DFT (r2SCAN) run on LaMgCo2Ge2 (space group P4mm, no. 99) finished: minimum cobalt–germanium bond distance d_min = 2.35 Å, minimum magnesium–cobalt bond distance d_min = 2.74 Å, minimum lanthanum–cobalt bond distance d_min = 3.06 Å
DFT (r2SCAN) run on Sc4CoRh2Pd (space group R-3m, no. 166) finished: minimum scandium–cobalt bond distance d_min = 2.74 Å, minimum scandium–rhodium bond distance d_min = 2.74 Å, minimum scandium–palladium bond distance d_min = 2.81 Å
r2SCAN+rVV10 run on CICl2F3 (space group Cmce, no. 64) finished: minimum carbon–fluorine bond distance d_min = 1.31 Å, minimum carbon–iodine bond distance d_min = 2.25 Å, minimum iodine–chlorine bond distance d_min = 2.48 Å
r2SCAN+U run on MnPaNpO6 (space group C2/c) finished: minimum neptunium–oxygen bond distance d_min = 2.07 Å, minimum protactinium–oxygen bond distance d_min = 2.13 Å, minimum manganese–oxygen bond distance d_min = 2.15 Å
r2SCAN+U run on V6O13 (space group C2/m) finished: minimum vanadium–oxygen bond distance d_min = 1.64 Å
r2SCAN+rVV10 run on PbSn2As2 (space group R-3m, no. 166) finished: minimum tin–arsenic bond distance d_min = 2.77 Å, minimum lead–arsenic bond distance d_min = 3.06 Å
DFT (r2SCAN) run on MgRh2Sb (space group I4/mmm, no. 139) finished: minimum magnesium–rhodium bond distance d_min = 2.74 Å, minimum rhodium–antimony bond distance d_min = 2.74 Å
DFT (r2SCAN) run on RhCuZn3 (space group Cmcm, no. 63) finished: minimum rhodium–zinc bond distance d_min = 2.56 Å, minimum copper–zinc bond distance d_min = 2.57 Å